DFT results

We ran HSE06 on r2SCAN geometries on the recoil ejection of GeH2 from the surface of (2×1)-reconstructed Si₀.₅Ge₀.₅(100) surface with one H bonded to each dimer atom and 1.6 HCl per nm² added afterward (kick along the outward normal to the group GeH2 as a whole, which has 1 Ge-Ge and 1 Ge-Si bonds to the surface and whose Ge lies 1.82 Å below the highest atom, 1.22 nm² cell at 0 K) (remark: not checked against measurements) and found that its single-point removal energy of neutral GeH₂ with no geometry optimization is 4.35 eV.